First-principles data

1. Nb4Te3SeS4 (Pm): PET-MAD-S 1.6 (machine-learned potential) (remark: doubtful: it includes the strain energy of another functional's geometry) formation enthalpy -0.91 eV/atom
2. ordered InAs0.25Sb0.75 (C2/m): HSE06 mean density of states in a window of roughly ±0.2 eV centred on EF 0.513 states/eV per atom
3. Mo3ReS4Se4 (Imm2), neutral Re interstitial, 24-atom cell, from the pure elements: rVV10 (remark: doubtful: the cells may differ in a second way, such as a distortion that only some of them made, so their differences needn't come from the stated change) ΔEf 3.68 eV
4. Ti3WZrC5 (R3m), W_{Zr}^0, 40-atom cell: r²SCAN mean density of states in a window of roughly ±0.4 eV centred on EF 0.278 states/eV per atom
5. Cs2ThI6 (Fm-3m), (111) surface, 13.7 Å film: MVS E_vac − E_CBM 2.59 eV
6. InAl4AsSb2P2 (Imm2): r2SCAN+D3(BJ) (remark: doubtful: it includes the strain energy of another functional's geometry) alloy formation enthalpy from the Imm2 parent compounds InAl4AsSb4 and InAl4AsP4 42.65 meV/atom
7. PtSn4S10 (C2/m): N12 (remark: doubtful: it includes the strain energy of another functional's geometry) formation enthalpy -0.35 eV/atom
8. Fe2Te (P-3m1), two-dimensional crystal, 2 layers: HSE06+D3(BJ) (remark: doubtful) E_vac − EF 4.11 eV
9. ordered Ge0.125Si0.875 (I-42m), P_{Si} (site 2 of 3), 1 in 28: AM05 (remark: doubtful: it includes the strain energy of another functional's geometry) substitution energy 0.16 eV
10. YNaO2 (C2/c), H_{i}^0, 32-atom cell, from the pure elements: r²SCAN (remark: doubtful: it includes the strain energy of another functional's geometry) ΔEf 2.76 eV
11. LiBa2PtO6 (Fm-3m), neutral Ba vacancy, 40-atom cell: WC mean density of states in a window of roughly ±0.4 eV centred on EF 0.798 states/eV per atom
12. ZrNi2Si2 (I4/mmm), As substituting for Ni, 1 in 10: r²SCAN substitution energy 2.94 eV